{"formula": "Nb3TaC4", "sg": "Pmmm, no. 47", "case": "+3% [001] uniaxial strain", "xc": "r²SCAN", "distance from Nb to its farthest first-shell neighbor [Å]": 2.279, "average lateral strain [%]": -0.741}
{"formula": "NbZr2Ta3N3", "sg": "Cm, no. 8", "case": "+1.5% (001) biaxial strain", "xc": "r²SCAN", "distance from Nb to its farthest first-shell neighbor [Å]": 2.223, "relative change in the (001) interplanar spacing [%]": -1.111}
{"formula": "NbRuSr2O6", "sg": "C2/m, no. 12", "case": "-1% [010] uniaxial strain", "xc": "GGA-PBEsol", "distance from Nb to its farthest first-shell neighbor [Å]": 1.978, "average lateral strain [%]": 0.312}
{"formula": "NbVO4", "sg": "Pc, no. 7", "case": "-0.8% (001) biaxial strain", "xc": "GGA-PBEsol", "distance from Nb to its farthest first-shell neighbor [Å]": 2.062, "relative change in the (001) interplanar spacing [%]": 0.746}
{"formula": "NbTiSi4", "sg": "F222, no. 22", "case": "-0.75% [001] uniaxial strain", "xc": "GGA-PBEsol", "distance from Nb to its farthest first-shell neighbor [Å]": 2.792, "average lateral strain [%]": 0.131}
{"formula": "NbWMo2S8", "sg": "Pmm2", "case": "+2.4% uniaxial strain along [100]", "xc": "rev-vdW-DF2", "distance from Nb to its farthest first-shell neighbor [Å]": 2.454, "average lateral strain [%]": -0.448}
{"formula": "W3Nb3C5", "sg": "Cm, no. 8", "case": "-1.6% (001) biaxial strain", "xc": "r²SCAN", "distance from Nb to its farthest first-shell neighbor [Å]": 2.256, "relative change in the (001) interplanar spacing [%]": 1.264}
{"formula": "MoWNb2", "sg": "Pmm2, no. 25", "case": "-1% (001) biaxial strain", "xc": "GGA-PBE", "distance from Nb to its farthest first-shell neighbor [Å]": 3.285, "relative change in the (001) interplanar spacing [%]": 1.119}
{"formula": "Nb2ZrHfO8", "sg": "Pm, no. 6", "case": "-0.75% [001] uniaxial strain", "xc": "GGA-PBEsol", "distance from Nb to its farthest first-shell neighbor [Å]": 2.185, "average lateral strain [%]": 0.262}
{"formula": "Nb2AsP", "sg": "Cm, no. 8", "case": "+0.8% [100] uniaxial strain", "xc": "GGA-PBE", "distance from Nb to its farthest first-shell neighbor [Å]": 2.648, "average lateral strain [%]": -0.211}
{"formula": "PtNbSe4", "sg": "P2/m, no. 10", "case": "P = 4 GPa", "xc": "PBE+D3(BJ)", "distance from Nb to its farthest first-shell neighbor [Å]": 2.592, "volume strain εV [%]": -6.807}
{"formula": "WNbSi4", "sg": "Amm2, no. 38", "case": "+0.75% (010) biaxial strain", "xc": "GGA-PBE", "distance from Nb to its farthest first-shell neighbor [Å]": 2.761, "relative change in the (010) interplanar spacing [%]": -0.694}
{"formula": "W3NbS4Se4", "sg": "Pm, no. 6", "case": "-0.75% [010] uniaxial strain", "xc": "r2SCAN+D3(BJ)", "distance from Nb to its farthest first-shell neighbor [Å]": 2.587, "average lateral strain [%]": 0.135}
{"formula": "NbTiO4", "sg": "Pmma, no. 51", "case": "-2.25% [010] uniaxial strain", "xc": "r²SCAN", "distance from Nb to its farthest first-shell neighbor [Å]": 2.082, "average lateral strain [%]": 0.942}
{"formula": "VNbO5", "sg": "Cc, no. 9", "case": "+1.5% [001] uniaxial strain", "xc": "GGA-PBE", "distance from Nb to its farthest first-shell neighbor [Å]": 2.230, "average lateral strain [%]": -0.324}
{"formula": "Nb2TaSrO6", "sg": "Amm2, no. 38", "case": "-1.6% [001] uniaxial strain", "xc": "LDA", "distance from Nb to its farthest first-shell neighbor [Å]": 2.171, "average lateral strain [%]": 0.340}
{"formula": "NbTaO5", "sg": "Pm, no. 6", "case": "-0.75% (001) biaxial strain", "xc": "GGA-PBEsol", "distance from Nb to its farthest first-shell neighbor [Å]": 2.249, "relative change in the (001) interplanar spacing [%]": 0.514}